crystal, symmetry, case, theory, remark, result, measured
Pt4Cu, I4/m, -, HSE06, doubtful: it includes the strain energy of another functional's geometry, E_f -0.11 eV atom⁻¹, -
CsK4CuO2Se, P4/mmm, "As at the O position, 1-in-8 replacement", HSE06, doubtful, calculated widest gap in the density of states around E_F 1.053 eV, -
Ti4NbGa3(100) slab, I4/mcm, 10.1 Å slab, PBEsol, -, magnetic moment per atom 0.17 μB/atom, -
AgRa2ReS6, Fm-3m, -, HSEsol, -, calculated bandgap 0.00 eV, -
Mg5Ag4Zn(101) slab, P4/mmm, 9.8 Å slab, r2SCAN, -, average nearest-neighbor distance ⟨d_NN⟩ 2.808 Å; slab thickness d between the centres of the outermost atoms 8.971 Å; smallest interatomic separation 2.743 Å, -
Li2ZnGeS4, Pc, "Sb substituting for Ge, 1 in 4", HSE06, -, calculated widest gap in the density of states around E_F 1.727 eV; calculated gap between the highest occupied and lowest unoccupied levels 0.946 eV; net spin magnetisation per cell 1 μB; maximum local spin moment 0.178 μB, "undoped Li2ZnGeS4 (β, monoclinic, Pc): band gap 3.49 eV"
TaTiV2Si2, P4mm, -, r2SCAN, doubtful, mixing energy relative to TaVSi and TiVSi in the P4/nmm structure -18.22 meV per atom, -
TiNbMnRu(110) slab, F-43m, 4.3 Å slab, r2SCAN+rVV10, doubtful, electron work function 4.40 eV, -